Simulation summary

gas-phase reaction Fe(C4H6)(CO)3 → Fe(C4H6)(CO)2 + CO, C4H6: butadiene
functional: a collision-limit estimate on ωB97M-V//PBE0-D3(BJ)
remark: not checked against measurements; unsure, as CCSD(T) disagrees; a ground state's spin is unsure
log10 of an upper bound on the high-pressure rate constant in s⁻¹ (200 °C): 3.0
log10 of an upper bound on the high-pressure rate constant in s⁻¹ (300 °C): 5.8
log10 of an upper bound on the high-pressure rate constant in s⁻¹ (400 °C): 7.9

gas-phase reaction Ni(CO)3(NH3) → Ni(CO)2(NH3) + CO
functional: a collision-limit estimate on ωB97M(2)//PBE0-D3(BJ)
remark: not checked against measurements
log10 of an upper bound on the high-pressure rate constant in s⁻¹ (200 °C): 3.3
log10 of an upper bound on the high-pressure rate constant in s⁻¹ (300 °C): 5.9
log10 of an upper bound on the high-pressure rate constant in s⁻¹ (400 °C): 7.8

gas-phase reaction CuCl(C2Me2) → CuCl + butyne, C2Me2: 2-butyne, butyne: 2-butyne
functional: a collision-limit estimate on ωB97M-V//PBE0-D3(BJ)
remark: not checked against measurements; unsure, as CCSD(T) disagrees
log10 of an upper bound on the high-pressure rate constant in s⁻¹ (200 °C): -0.5
log10 of an upper bound on the high-pressure rate constant in s⁻¹ (300 °C): 2.6
log10 of an upper bound on the high-pressure rate constant in s⁻¹ (400 °C): 4.7

gas-phase reaction SiF3(StBu) → SiF3 + StBu
functional: a collision-limit estimate on CCSD(T)//PBE0-D3(BJ)
remark: not checked against measurements
log10 of an upper bound on the high-pressure rate constant in s⁻¹ (200 °C): -24.2
log10 of an upper bound on the high-pressure rate constant in s⁻¹ (300 °C): -16.6
log10 of an upper bound on the high-pressure rate constant in s⁻¹ (400 °C): -11.2